DFT results

crystal; space group; case; method; remark; result
monoclinic hafnia; -; Pd atom occupying a Hf lattice site (PdHf), net spin 0 μB at charge -2 and 1 μB at charge -3; HISS; such values missed their lab check; "vertical luminescence energy for conduction-band electron capture, initial defect charge -2 0.12 eV; vertical electron photoionization energy of the defect in charge state -3 3.09 eV"
beta-gallium(III) oxide; No. 12; Te atom occupying an O lattice site (TeO), on the O site with 3 Ga neighbours at a mean 1.91 Å, net spin 1 μB at charge +1 and 0 μB at charge 0; HISS; "one charge is never the lowest (negative U); the host also self-traps holes; such values missed their lab check"; "vertical luminescence energy for valence-band hole capture, initial defect charge 0 1.59 eV; optical ionization energy (vertical) for hole detrapping from charge +1 3.75 eV"
diamond cubic Si; Fd-3m; Sn on Si's site next to interstitial Si, net spin 1 μB at charge +1 and 0 μB at charge 0, in a metastable form at charge +1; HISS; "one charge is never the lowest (negative U); it has rearranged away from the named sites; the pair isn't bound at some charges; such values missed their lab check"; "vertical luminescence energy for conduction-band electron capture, initial defect charge +1 0.27 eV; vertical electron photoionization energy of the defect in charge state 0 1.12 eV; vertical luminescence energy for valence-band hole capture, initial defect charge 0 0.30 eV; optical ionization energy (vertical) for hole detrapping from charge +1 1.15 eV"
wurtzite gallium(III) nitride; No. 186; Os atom occupying a Ga lattice site (OsGa), net spin 2 μB at charge +3 and 1 μB at charge +2; HISS; such values missed their lab check; "vertical luminescence energy for conduction-band electron capture, initial defect charge +3 2.87 eV; optical ionization energy (vertical) for hole detrapping from charge +3 1.19 eV"
IGZO (InGaZnO₄); No. 10; vacant Zn site (VZn), with its cations ordered, net spin 1 μB at charge +1 and 0 μB at charge 0; DD-r2SCAN; "one charge is never the lowest (negative U); such values missed their lab check"; "vertical luminescence energy for conduction-band electron capture, initial defect charge +1 0.56 eV; vertical electron photoionization energy of the defect in charge state 0 3.65 eV; vertical luminescence energy for valence-band hole capture, initial defect charge 0 0.43 eV; optical ionization energy (vertical) for hole detrapping from charge +1 3.52 eV"
hexagonal lanthana; No. 164; vacant O site (VO), on the O site with 6 La neighbours at a mean 2.73 Å, net spin 1 μB at charge +1 and 0 μB at charge 0; DD-r2SCAN; "the host also self-traps holes; such values missed their lab check"; "vertical luminescence energy for valence-band hole capture, initial defect charge 0 3.99 eV; optical ionization energy (vertical) for hole detrapping from charge +1 5.31 eV"
α-quartz SiO2; P3221; Te on O's site, net spin 1 μB at charge +3 and 2 μB at charge +2; HISS; "it has rearranged away from the named sites; an unsure charge correction; such values missed their lab check"; "vertical luminescence energy for conduction-band electron capture, initial defect charge +3 5.23 eV; optical ionization energy (vertical) for hole detrapping from charge +3 3.75 eV"
wurtzite aluminum nitride; No. 186; Be–vacancy complex (BeAl–VAl), net spin 0 μB at charge -2 and 1 μB at charge -3; HSE06; "the spin is unsure; may be a broken-symmetry spin state; the pair isn't bound at some charges; such energies were too low in their lab check"; "vertical luminescence energy for conduction-band electron capture, initial defect charge -2 1.97 eV; vertical electron photoionization energy of the defect in charge state -3 3.48 eV; vertical luminescence energy for valence-band hole capture, initial defect charge -3 2.11 eV; optical ionization energy (vertical) for hole detrapping from charge -2 3.62 eV"
β-silicon nitride; -; Si-on-N antisite defect (SiN), on the N site with 3 Si neighbours at a mean 1.73 Å, net spin 0 μB at charge +1 and 1 μB at charge 0; HISS; "one charge is never the lowest (negative U); such values missed their lab check"; "vertical luminescence energy for conduction-band electron capture, initial defect charge +1 0.90 eV; vertical electron photoionization energy of the defect in charge state 0 3.82 eV; vertical luminescence energy for valence-band hole capture, initial defect charge 0 2.81 eV; optical ionization energy (vertical) for hole detrapping from charge +1 5.73 eV"
monoclinic ZrO2; P21/c; Os on Zr's site, net spin 2 μB at charge +2 and 3 μB at charge +1; HISS; "a lower electronic state was found; the host also self-traps holes; such values missed their lab check"; "vertical luminescence energy for valence-band hole capture, initial defect charge +1 0.26 eV; optical ionization energy (vertical) for hole detrapping from charge +2 3.56 eV"
diamond-cubic germanium; -; Ta at a substitutional site (TaGe), net spin 1 μB at charge 0 and 2 μB at charge -1; HISS; such values missed their lab check; "vertical luminescence energy for conduction-band electron capture, initial defect charge 0 0.55 eV; vertical electron photoionization energy of the defect in charge state -1 0.61 eV; vertical luminescence energy for valence-band hole capture, initial defect charge -1 0.45 eV; optical ionization energy (vertical) for hole detrapping from charge 0 0.52 eV"
alpha-aluminum oxide; No. 167; C at an interstitial site (Cᵢ), net spin 1 μB at charge +3 and 0 μB at charge +2; HISS; "the same atoms are lower as another defect; such values missed their lab check"; "vertical luminescence energy for conduction-band electron capture, initial defect charge +3 3.46 eV; vertical electron photoionization energy of the defect in charge state +2 9.02 eV; vertical luminescence energy for valence-band hole capture, initial defect charge +2 0.42 eV; optical ionization energy (vertical) for hole detrapping from charge +3 5.99 eV"
ordered Hf₀.₅Zr₀.₅O₂; No. 7; Co atom occupying a Hf lattice site (CoHf), net spin 4 μB at charge -1 and 3 μB at charge -2; HISS; such values missed their lab check; "vertical luminescence energy for conduction-band electron capture, initial defect charge -1 3.03 eV; vertical electron photoionization energy of the defect in charge state -2 5.37 eV"
4H-silicon carbide; No. 186; W at an interstitial site (Wᵢ), net spin 1 μB at charge +3 and 0 μB at charge +2; DD-r2SCAN; such values missed their lab check; "vertical luminescence energy for conduction-band electron capture, initial defect charge +3 2.37 eV; vertical electron photoionization energy of the defect in charge state +2 3.18 eV; vertical luminescence energy for valence-band hole capture, initial defect charge +2 0.32 eV; optical ionization energy (vertical) for hole detrapping from charge +3 1.13 eV"
zinc-blende Si₀.₅Ge₀.₅; -; Ni atom occupying a Si lattice site (NiSi), an ordered alloy, net spin 1 μB at charge +1 and 2 μB at charge 0; HSE06; "the same atoms are lower as another defect; the spin is unsure; such energies were too low in their lab check"; "vertical luminescence energy for conduction-band electron capture, initial defect charge +1 0.98 eV; optical ionization energy (vertical) for hole detrapping from charge +1 0.11 eV"